DFT results

Bi2MnTe4 in R-3m, (0001) surface, ending in Te over Bi, from the bulk band edges / HSE06 / ionization energy 5.03 eV
Ba2V2Te2O11 in P21/m, (100) surface, ending in O (out of VO) over O, V (out of VO) and O, from the bulk band edges / HSE06 / ionization energy 8.77 eV
YSeF in P21/m, (10-1) surface, ending in Se over Y (out of YSe) and Se, from the bulk band edges / HSE06 / ionization energy 6.53 eV
Ca3 Mg1 O8 Si2 in P2_1/c, (101) surface, terminated by Ca over Ca2O2, from the bulk band edges / r2SCAN / ionization energy 5.23 eV
strontium yttrium aluminum sulfide Sr2YAlS5 in Cmc2_1, (010) surface, terminated by S over S, from the bulk band edges / r2SCAN / ionization energy 6.94 eV
La2Cu2O5 in Pbam, (110) surface, ending in half a plane of O over La, from the bulk band edges / HSE06 / ionization energy 4.61 eV
CaSc2O4 in Pnma, (100) surface, ending in Ca over O, from the bulk band edges / r2SCAN / ionization energy 4.79 eV
Cl1 O4 Pr1 S1 in P2_1/c, (100) surface, terminated by half a plane of O over SO, from the bulk band edges / r2SCAN (remark: 4f levels left out) / ionization energy 8.82 eV
strontium manganese oxide Sr7Mn4O12 in P2_1/c, (011) surface, terminated by half a plane of O over O, from the bulk band edges / HSE06 / ionization energy 4.00 eV
sodium copper zirconium fluoride NaCuZr2F11 in P-1, (010) surface, terminated by F over F, from the bulk band edges / HSE06 / ionization energy 10.50 eV
barium zinc oxide BaZnO2 in Cmcm, (100) surface, terminated by BaZnO2 over BaZnO2, from the bulk band edges / HSE06 / ionization energy 4.93 eV
wurtzite-derived ZnTiN2, (010) surface, terminated by ZnTiN2 over ZnTiN2, pattern: 2 of 2 that end so, from the bulk band edges / HSE06 / ionization energy 5.27 eV
KGdPdO3 in C2/m, (100) surface, ending in O over GdO, from the bulk band edges / r2SCAN / ionization energy 3.48 eV
cesium lithium lutetium chloride Cs2LiLuCl6 in Fm-3m, (100) surface, terminated by half a plane of Cs2Cl2 over LiLuCl4, from the bulk band edges / HSE06 / ionization energy 7.01 eV
Ge1 Mg2 P4 Sn1 in I-4, (101) surface, terminated by half a plane of P over Mg, P and Sn, from the bulk band edges / HSE06 / ionization energy 5.21 eV
aluminum tin sulfide Al2SnS4 in Cccm, (011) surface, terminated by 2 S over Al, from the bulk band edges / r2SCAN / ionization energy 6.38 eV